DFT results

Calculations on a neutral Ge vacancy in GeSi3 in R-3 (32-atom cell, Ge-rich) with GGA-PBEsol (remark: doubtful: it includes the strain energy of another functional's geometry) yield a formation energy of 1.90 eV.
With r2SCAN+D3(BJ), we obtain for neutral S$_{\mathrm{Ge}}$ (next to 6 Se) in GeSSe in P$\bar{3}$m1, No. 164 (pure-element reservoirs, 54-atom supercell) a formation energy of 1.32 eV.
Calculations on neutral Hf$_{\mathrm{Ta}}$ in Ta$_3$HfC$_4$ in Pm$\bar{3}$m, No. 221 (pure-element reservoirs, 32-atom supercell) with GGA-PBE yield a formation energy of -0.83 eV.
Calculations on a neutral Y-on-Lu antisite in YLuB4C4 in P4/m (40-atom cell, from the pure elements) with r2SCAN meta-GGA yield a formation energy of -0.30 eV.
Calculations on neutral Si$_{\mathrm{Pt}}$ in orthorhombic PtSi (32-atom simulation cell, Pt-rich chemical potentials) with optB88-vdW (remark: doubtful: it includes the strain energy of another functional's geometry) yield a formation energy of 4.28 eV.
Calculations on neutral V$_{\mathrm{Si}}$ (site 2 of 14) in GeSi$_{14}$C in P3m1, No. 156 (pure-element reservoirs, 48-atom supercell) with GGA-PBEsol yield a formation energy of 2.79 eV.
With rSCAN, we obtain for a neutral P-on-Al antisite in GaAlP2 in R3m (28-atom cell, from the pure elements) (remark: doubtful: it includes the strain energy of another functional's geometry) a formation energy of 3.61 eV.
Calculations on neutral Te$_{\mathrm{i}}$ in SnGe$_2$SeTe$_2$ in P3m1, No. 156 (pure-element reservoirs, 24-atom supercell) with TPSS (remark: doubtful: it includes the strain energy of another functional's geometry) yield a formation energy of 3.14 eV.
Calculations on neutral H$_{\mathrm{i}}$ in ordered Hf$_{0.25}$Zr$_{0.25}$Ti$_{0.5}$O$_2$ in P2, No. 3 (pure-element reservoirs, 36-atom supercell) with GGA-PBE yield a formation energy of 0.87 eV.
Calculations on neutral V$_{\mathrm{Al}}$ in 211 MAX phase AlNb$_2$C (pure-element reservoirs, 32-atom supercell) with GGA-PBEsol yield a formation energy of 3.41 eV.
Calculations on neutral V$_{\mathrm{O}}$ (5-fold site) in TiBaO$_3$ in Cmm2, No. 35 ((110) biaxial strain ε = +2.4%, 40-atom cell, relative to the pure elements) with GGA-PBE yield a formation energy of 5.46 eV.
With r2SCAN+rVV10, we obtain for neutral V$_{\mathrm{Sn}}$ in SnPb$_2$I$_6$ in P$\bar{3}$m1, No. 164 (pure-element reservoirs, 36-atom supercell) (remark: doubtful: it includes the strain energy of another functional's geometry) a formation energy of 2.20 eV.
Calculations on neutral Al$_{\mathrm{i}}$ in AlGa$_5$Sb$_6$ in P3m1, No. 156 (pure-element reservoirs, 36-atom supercell) with r2SCAN+D4 (remark: doubtful: it includes the strain energy of another functional's geometry) yield a formation energy of 2.47 eV.
With PET-MAD-S 1.6 (machine-learned potential), we obtain for neutral V$_{\mathrm{Nb}}$ (next to 6 Se) in ordered NbWSe$_{2.5}$Te$_{1.5}$ in P3m1, No. 156 (pure-element reservoirs, 36-atom supercell) (remark: doubtful: it includes the strain energy of another functional's geometry) a formation energy of 4.76 eV.
With PET-OMat-S (machine-learned potential), we obtain for a neutral N vacancy (next to 1 Ge and 2 Hf) in Hf3Ge3N8 in R3 (28-atom cell, from the pure elements) a formation energy of 2.52 eV.
With PET-OMat-S (machine-learned potential), we obtain for neutral V$_{\mathrm{Mo}}$ in Mo$_4$YN$_5$ in P4/mmm, No. 123 (pure-element reservoirs, 30-atom supercell) a formation energy of 0.86 eV.
Calculations on neutral V$_{\mathrm{Mo}}$ (site 2 of 2) in MoN in P6$_3$/mmc, No. 194 (32-atom simulation cell, Mo-rich chemical potentials) with PBE+rVV10L (remark: doubtful: it includes the strain energy of another functional's geometry) yield a formation energy of -0.19 eV.
With GGA-PBE, we obtain for neutral Co$_{\mathrm{Ir}}$ in Co$_3$IrSi$_4$ in R3, No. 146 (pure-element reservoirs, 32-atom supercell) a formation energy of -0.07 eV.
Calculations on a neutral Cd vacancy in PbCdSe2 in R-3m (28-atom cell, from the pure elements) with GGA-PBEsol yield a formation energy of 1.84 eV.
Calculations on neutral V$_{\mathrm{N}}$ (site 1 of 4) in ZrHf$_4$CN$_4$ in Cm, No. 8 (pure-element reservoirs, 30-atom supercell) with GGA-PBE (remark: doubtful: it includes the strain energy of another functional's geometry) yield a formation energy of 3.53 eV.
Calculations on neutral V$_{\mathrm{Ga}}$ in ordered In$_{0.5}$Ga$_{0.25}$Al$_{0.25}$N in I$\bar{4}$2m, No. 121 (pure-element reservoirs, 32-atom supercell) with PET-OMat-S+D3(BJ) (machine-learned potential) yield a formation energy of 7.01 eV.
With DFT-LDA, we obtain for neutral V$_{\mathrm{Sb}}$ (site 1 of 3) in GeBiSb$_3$Te$_7$ in P3m1, No. 156 (pure-element reservoirs, 36-atom supercell) (remark: doubtful: it includes the strain energy of another functional's geometry) a formation energy of 2.01 eV.
Calculations on a neutral Pt-on-Ca antisite in CaPt3O4 in Pm-3n (32-atom cell, from the pure elements) with MACE-MPA-0 (machine-learned potential) yield a formation energy of 7.87 eV.
Calculations on neutral V$_{\mathrm{In}}$ in ordered In$_{0.5}$Al$_{0.5}$N in Pmn2$_1$, No. 31 (pure-element reservoirs, 32-atom supercell) with DFT-LDA (remark: doubtful: it includes the strain energy of another functional's geometry) yield a formation energy of 6.60 eV.
Calculations on neutral V$_{\mathrm{F}}$ in AuKF$_4$ in I4/mcm, No. 140 (pure-element reservoirs, 24-atom supercell) with GGA-PBE (remark: doubtful) yield a formation energy of 2.95 eV.
Calculations on neutral V$_{\mathrm{Ni}}$ in Ni$_2$CoS$_4$ in I4$_1$/amd, No. 141 (pure-element reservoirs, 28-atom supercell) with MACE-MPA-0 (machine-learned potential) yield a formation energy of 2.16 eV.
Calculations on neutral V$_{\mathrm{Hf}}$ in ordered Hf$_{0.5}$Zr$_{0.5}$O$_2$ in P$\bar{4}$m2, No. 115 (pure-element reservoirs, 24-atom supercell) with MACE-MPA-0+D3(BJ) (machine-learned potential) yield a formation energy of 16.47 eV.
With optB88-vdW, we obtain for neutral V$_{\mathrm{S}}$ (site 3 of 3) in Ti$_3$LiS$_6$ in P$\bar{3}$m1, No. 164 (pure-element reservoirs, 40-atom supercell) (remark: doubtful: it includes the strain energy of another functional's geometry) a formation energy of 3.97 eV.
Calculations on a neutral Se-on-Sb antisite (next to 3 Se and 3 Te) in BiSb3Se3Te3 in P1 (30-atom cell, from the pure elements) with r2SCAN+D3(BJ) yield a formation energy of 1.38 eV.
Calculations on neutral V$_{\mathrm{Ga}}$ in CuPt-ordered In$_{0.5}$Ga$_{0.5}$As (pure-element reservoirs, 28-atom supercell) with GGA-PBE (remark: doubtful: it includes the strain energy of another functional's geometry) yield a formation energy of 2.81 eV.
Calculations on neutral V$_{\mathrm{Si}}$ in ordered Sn$_{0.25}$Si$_{0.25}$Ge$_{0.5}$ in R3m, No. 160 (pure-element reservoirs, 28-atom supercell) with GGA-PBE (remark: doubtful: it includes the strain energy of another functional's geometry) yield a formation energy of 0.29 eV.
Calculations on neutral V$_{\mathrm{Si}}$ in ZrCo$_2$Si$_2$ in Fmmm, No. 69 (-1% biaxial strain in the (110) plane of the ordered structure, 25-atom supercell, referenced to the pure elements) with PET-OMat-S (machine-learned potential) yield a formation energy of 3.21 eV.